LDA gives the (100) surface of Pb2OF2 (P42/nmc) (16.3 Å film) a calculated minimum direct band gap of 3.144 eV.
GGA-PBEsol predicts that WCrB (Immm) has a density of states within about 0.2 eV of the Fermi energy of 0.487 states/eV per atom.
r2SCAN-L predicts that the (10-11) surface of D019 Ti3Sn (10.3 Å film) (remark: doubtful: it includes the strain energy of another functional's geometry) has a surface formation energy of 1.87 J m-2.
PET-OMat-S (machine-learned potential) gives an Al-on-Pt substitution (site 1 of 5) in Pt12InSn3 (P4/mmm) (1 in 24) a substitution energy of -0.77 eV.